Simulation summary

| formula | system | functional | remark | result |
|---|---|---|---|---|
| free-standing (001) slab of polar orthorhombic (Pca21) HfO2 with 6 cation layers | [001] polar axis, two-sided H2O adsorption, 4 per side per 26 Å² cell, sides defined by the as-cut polarization | LDA on r²SCAN+rVV10 geometries | not checked against measurements; the film left that phase as it relaxed, and what it became depends on the search; some molecules are loosely bound and turn easily; sensitive to the arrangement of H | vacuum level offset ΔE_vac (positive polar face minus negative polar face) -1.58 eV |
| gas-phase dissociative electron attachment e⁻ + PMe2(NiPr2) → PMe2⁻ + NiPr2 | - | B2GP-PLYP-D3(BJ)//ωB97X-D3(BJ) | not checked against measurements | thermochemical threshold at 0 K 2.38 eV |
| c-Si | interstitial Cu atom next to substitutional Ge, N↑ − N↓ equivalent to 0 μB at q = +1 and 1 μB at q = 0 | r2SCAN | depends on the cell's size; such energies were too low in their lab check | classical (Franck-Condon) emission energy for radiative electron capture at charge +1 0.10 eV; vertical electron photoionization energy of the defect in charge state 0 0.11 eV; vertical emission energy for radiative capture of a hole by the defect in charge state 0 0.66 eV; Franck-Condon photoionization energy for hole release from charge +1 0.68 eV |
| bare Re(0001) surface | ordered monolayer of the amine C18H39N (R-NH2 → RNH2*, R = octadecyl), surface density 5.08 molecules per nm², 1 in each cell | BEEF-vdW on rev-vdW-DF2 geometries | not checked against measurements | energy of reaction per attached molecule starting from the unfunctionalised substrate and the gas (negative if downhill) -1.40 eV; work function Φ of the uncoated substrate 5.23 eV |
| Ga vacancy near the interface of an Al2O3 layer on an In0.5Ga0.5As(110) substrate | at 5.0 Å into In0.5Ga0.5As off interface 1, the In0.5Ga0.5As (110) upper face bordering Al2O3, with bonds to 4 As | HSE06 | one site in one model; one charge is only metastable; the defect moves or rebonds away from this site; not converged with the cell's size; this method missed its lab check | E_t − E_v (0/-1), a-Al2O3 4.71 eV; depth of the (0/-1) defect level below the conduction band edge of amorphous Al2O3 0.73 eV |
| N(CH3)2 adsorbed on O-precovered Mo(321) with 13.2 O atoms per nm² | 1.67 nm² surface supercell | rev-vdW-DF2 | the layer has a lower arrangement that the search missed | q_ads (Bader) -0.31 e; ΔΦ (after minus before adsorption) -0.51 eV; highest harmonic wavenumber of the adsorbate 3098 cm⁻¹ |
| the reaction Si2H6* → SiH3SiH2* + H* on Ni/Si-terminated NiSi(111) precovered with 6.9 Cl per nm² | 1.16 nm² cell | harmonic transition-state theory on r²SCAN+rVV10//rev-vdW-DF2 | the same calculation in rev-vdW-DF2 missed its lab check on clean surfaces' barriers; the surface itself rearranges; any barrier to entering the layer is left out | log10 of the probability of reaction per impinging gas molecule at 300 °C, provided the layer does not block it -0.1 |
| zircon (ZrSiO4) | Zr monovacancy, charge -1, spin 1/2, about C1 symmetry, nucleus: O with 1 Si at 1.61 Å and 2 Zr at 2.14 to 2.29 Å, 2.75 Å from the atom with the most spin | r²SCAN on HSE06 geometries | this charge is never the stable one; the state is in doubt | C_Q(¹⁷O) -2.51 MHz; spin density integrated over the atom's Voronoi cell 0.029 electrons |
| reaction Co(iPr-dad)2* → Co(CH3CH(CH3)NCHCNCH(CH3)CH3)(iPr-dad)* + H* on Si-terminated CoSi2(111) precovered with 5.4 Cl per nm² | 1.49 nm² cell, iPr-dad: 1,4-diisopropyl-1,4-diazabutadiene | harmonic transition-state theory on optB88-vdW//rev-vdW-DF2 | the same calculation in rev-vdW-DF2 missed its lab check on clean surfaces' barriers; the barrier may be too high, as the path starts above the reactants' lowest state; may be too fast, as any rise to the separated fragments isn't counted | log10 k_fwd (s⁻¹) at 200 °C 2.1; log10 k_fwd (s⁻¹) at 300 °C 4.1; log10 k_fwd (s⁻¹) at 400 °C 5.5 |
| single Mg atom adsorbed on Ta(110) | - | r²SCAN+rVV10 | - | nearest Ta neighbor distance at the minimum-energy binding site 2.88 Å; adatom height at the lowest-energy site, relative to the outermost atom of the clean surface 2.32 Å; Bader partial charge at the energetically preferred site 1.03 e; size of the adatom's Hirshfeld spin moment at its lowest-energy binding site 0.00 μ_B |
| gas-phase ligand exchange Nb(N(CH3)2)5 + SiH2Cl2 → Nb(N(CH3)2)4Cl + SiH2ClN(CH3)2 | - | ωB97M-V//ωB97X-D3(BJ) | not checked against measurements | enthalpy of the singlet transition state relative to the separated reactants at 298 K 13.4 kJ mol⁻¹ |
| Cl_O defect in amorphous InGaZnO4 with a low mass density of 5.24 g cm⁻³ | averaged across sites | HISS | a learned potential made the glass; not checked against measurements; some of its traps are shallow in r2SCAN, and may ionise in a larger cell | (+/-) thermodynamic transition level below the conduction band edge -0.29 eV |